crystal	space group	case	functional	remark	result
monoclinic W₃GaAl₃Ge₂	#5	-	GGA-PBEsol	-	density of states within about 0.2 eV of the Fermi level 0.313 states/eV per atom; shear modulus (Hill average) 112.0 GPa; Young's modulus (Hill average) 279.4 GPa; Poisson's ratio (Hill average) 0.247; longitudinal speed of sound in a polycrystal 5.626 km/s; transverse speed of sound in a polycrystal 3.263 km/s
orthorhombic Cu₂HgSiSe₄	#31	tellurium-on-mercury substitution, 1 in every 4 substituted	N12	doubtful	net spin moment of the cell 0.395 μB; largest spin moment on one atom 0.075 μB
orthorhombic ordered CaNbSn₀.₇₅Ge₀.₂₅	#38	-	PET-MAD-S 1.6 (machine-learned potential)	-	bulk modulus 66 GPa
tetragonal Ba₄SbBiO	#107	-	MACE-MPA-0 (machine-learned potential)	-	elastic constant C44 12.12 GPa; Poisson's ratio (Hill average) 0.255; longitudinal speed of sound in a polycrystal 2.941 km/s; transverse speed of sound in a polycrystal 1.686 km/s; elastic Debye temperature 165.2 K